Simulation summary

DFT-r2SCAN gives crystalline Ag on amorphous Al2O3 with 7 O/nm² between them (remark: a learned potential made the glass) a vacuum work function of the separated metal slab of 4.930 eV and an ideal work of separation with unrelaxed surfaces of 2.907 J m⁻².
DFT-r2SCAN gives the interface between largely disordered BeTa and a-ZrO2 (remark: a learned potential made the glass) a vacuum work function of the separated metal slab of 4.012 eV and an ideal work of separation with unrelaxed surfaces of 3.984 J m⁻².
DFT-r2SCAN gives the interface between crystalline Nb3MoC4 and a-HfO2 (remark: a learned potential made the glass) a vacuum work function of the separated metal slab of 3.780 eV and an ideal work of separation with unrelaxed surfaces of 1.448 J m⁻².
DFT-r2SCAN predicts that crystalline IrNi on amorphous Al2O3 with 2 O/nm² between them (remark: a learned potential made the glass) has a vacuum work function of the separated metal slab of 5.665 eV and an ideal work of separation with unrelaxed surfaces of 1.461 J m⁻².
DFT-r2SCAN gives the interface between crystalline Zr3TaN4 and a-Al2O3, interfacial oxygen 2 nm⁻² (remark: a learned potential made the glass) a vacuum work function of the separated metal slab of 4.674 eV and an ideal work of separation with unrelaxed surfaces of 3.370 J m⁻².
DFT-r2SCAN gives the interface between Ni3Au and a-HfO2 (remark: a learned potential made the glass) a vacuum work function of the separated metal slab of 4.568 eV and an ideal work of separation with unrelaxed surfaces of 1.224 J m⁻².
DFT-r2SCAN predicts that the interface between IrSi3 and a-ZrO2 (remark: a learned potential made the glass) has a vacuum work function of the separated metal slab of 4.670 eV and an ideal work of separation with unrelaxed surfaces of 2.202 J m⁻².
DFT-r2SCAN predicts that the interface between largely disordered NbNi and a-Al2O3 (remark: a learned potential made the glass) has a vacuum work function of the separated metal slab of 3.894 eV and an ideal work of separation with unrelaxed surfaces of 2.667 J m⁻².
DFT-r2SCAN predicts that the interface between largely disordered Ca3Y and a-Al2O3, interfacial oxygen 4.5 nm⁻² (remark: a learned potential made the glass) has a vacuum work function of the separated metal slab of 2.986 eV.
DFT-r2SCAN gives the interface between crystalline Ta3WN4 and a-HfO2, interfacial oxygen 2 nm⁻² (remark: a learned potential made the glass) a vacuum work function of the separated metal slab of 5.875 eV and an ideal work of separation with unrelaxed surfaces of 2.386 J m⁻².
DFT-r2SCAN gives the interface between crystalline HfTaC2 and a-HfO2 (remark: a learned potential made the glass) a vacuum work function of the separated metal slab of 3.174 eV and an ideal work of separation with unrelaxed surfaces of 2.042 J m⁻².
DFT-r2SCAN predicts that the interface between crystalline Ni3Rh and a-HfO2, interfacial oxygen 7 nm⁻² (remark: a learned potential made the glass) has a vacuum work function of the separated metal slab of 5.703 eV and an ideal work of separation with unrelaxed surfaces of 2.273 J m⁻².